Simulation summary

crystal	space group	method	result
ordered Mg<sub>0.5</sub>Zn<sub>0.5</sub>Rh	#225	HSEsol	theoretical bandgap energy 0.00 eV
LuO<sub>6</sub>Sc<sub>3</sub>	#156	DFT-PBEsol	hole eff. mass (directional harmonic avg.) 0.848 m0; elastic stiffness coefficient c<sub>11</sub> 283.5 GPa; elastic stiffness coefficient c<sub>12</sub> 170.2 GPa; elastic stiffness coefficient c<sub>13</sub> 123.0 GPa; elastic stiffness coefficient c<sub>33</sub> 208.8 GPa